Task: estimate the HSE06 ΔSCF on r²SCAN+rVV10 geometries result for a surface Hf atom (bonded to 7 O, and to O of the adsorbate; 1.5 Å below the adsorbate-free surface's top heavy atom) beside reacted H2O2 (split into HO2 (on Hf) and H (on O)) on clean m-HfO2(-111) (coverage 0.76 per nm²) (remark: its lab check passed, but had no case like this; its calibration, in a metal, may not carry over; other products may be lower; less sure for a transition metal in a compound).
Answer: hafnium 4f7/2 ionisation energy referred to the adsorbate-free surface's vacuum level after calibration against a single measured line 21.72 eV

Task: estimate the r²SCAN on r²SCAN+rVV10 geometries result for a surface Si atom (bonded to 4 Ni and Si, and to N of the adsorbate; 0.2 Å above the adsorbate-free surface's top heavy atom) beside intact adsorbed NH2 on bare, unpassivated NiSi(010) (space group No. 62, Pnma setting, b shortest) (coverage 0.89 per nm²) (remark: the thin slab distorts; the surface is metastable, as it has a lower form).
Answer: Bader charge on Si in the ground state 1.09 e and Bader charge of Si with the core hole (hole charge included) 0.41 e

Q: What does scalar-relativistic r²SCAN give for an isolated neutral C–Pt atom pair (lowest electronic state found)?
A: The highest occupied orbital eigenvalue ε_H at 1.1 Å is -5.32 eV, the highest occupied orbital eigenvalue ε_H at 1.2 Å is -5.59 eV, the highest occupied orbital eigenvalue ε_H at 1.3 Å is -5.82 eV, the highest occupied orbital eigenvalue ε_H at 1.4 Å is -6.00 eV and the highest occupied orbital eigenvalue ε_H at 1.5 Å is -6.13 eV.

Task: estimate the LDA result for a rutile cell of 8 TiO2 formula units with 2 Ti replaced with Al and 1 O atom removed (lowest arrangement found, (101) film clamped to the lattice of MoO2, space group P1, the ideal rutile cell's axes, single domain at 0 K and fixed strain) (remark: the same calculation in r2SCAN+rVV10 missed its lab check; the cell is polar, so this may be a frozen ferroelectric's response; undoped rutile TiO2 comes out much too soft).
Answer: average static permittivity ⟨ε_s⟩ 56.9, static k value in the film thickness direction 66.7, static dielectric constant along a 32.1, static permittivity ε_b 36.7 and static k value in the c direction 102

Task: estimate the r²SCAN on r²SCAN+rVV10 geometries result for a surface O atom (bonded to Ga, and to Ta of the adsorbate; 0.4 Å above the adsorbate-free surface's top heavy atom) beside intact adsorbed Ta(NMe2)5 on clean amorphous InGaZnO4 surface (coverage 0.86 per nm²) (remark: one small patch, and a learned potential made the glass; partly dissociated, with a bond stretched by over 18%; at best metastable, as a reacted form is lower; a bond of the surface opens).
Answer: Bader charge on O in the ground state -1.22 e and Bader charge of O with the core hole (hole charge included) -0.74 e

Task: estimate the PBE0-D3(BJ)//ωB97X-D3(BJ) result for the gas-phase dissociative electron attachment e⁻ + SiMe(OH) → Si(OH) + CH3⁻ (remark: not checked against measurements).
Answer: thermochemical threshold E_th(0 K) 3.14 eV

Task: estimate the r²SCAN + T-matrix and Boltzmann transport result for Na on Ga's site in beta-Ga2O3 in C2/m (octahedral Ga site, charge -2, no free-carrier scattering, averaged over directions) (remark: this method missed its lab check on dopants that give free carriers; the defect's scattering is probably a little low).
Answer: k_L (300 K, defect conc. 1e17 cm⁻³) 18.7 W/mK, κ_lat(300 K) at a defect concentration of 1×10¹⁸ cm⁻³ 18.7 W/mK, lattice heat conductivity for 1 × 10¹⁹ defects per cubic centimeter at room temperature 18.5 W/mK, 300 K lattice thermal conductivity at a defect density of 1E20 cm-3 16.5 W/mK and k_L (300 K, defect conc. 1e21 cm⁻³) 10.1 W/mK

Q: What does PBE0-D3(BJ)/SMD//B3LYP-D4 give for the aqueous reaction H2SO4 + Al(OH)2(NHAl(OH)2(H2O))(H2O) → S(O)2(OH)(OAl(OH)2(H2O)) + Al(OH)2(NH2)(H2O) (undissociated molecules at 1 mol/L in pure water, no explicit solvent) (remark: checked against only a few measurements)?
A: The free energy of reaction ΔG_r (T = 25 °C) is -85.0 kJ/mol.